DFT results

r²SCAN molecular dynamics run on initially bare Ge(100), with buckled dimers (p(2×2)), then modified (added HF: 6.3 per nm²), recoil ejection of GeF2 from the surface, kick along the outward normal to the group GeF2 as a whole, which has 2 Ge-Ge bonds to the surface and whose Ge lies 3.38 Å below the highest atom, 1.28 nm² cell at 0 K, one trajectory after a recoil of 3.928 eV finished: maximum magnitude of the restoring force acting on the outgoing GeF₂ = 2.63 eV/Å, Δz(GeF₂) at peak force = 0.890 Å, polar emission angle of GeF₂ on clearing the surface = 19 °, tangential translational energy of the GeF₂ fragment as it breaks free of the surface = 0.02 eV, E_kin (rot. + vib.) of the outgoing GeF₂ as it escapes the surface = 0.21 eV, slab kinetic energy as GeF₂ clears the surface = 0.75 eV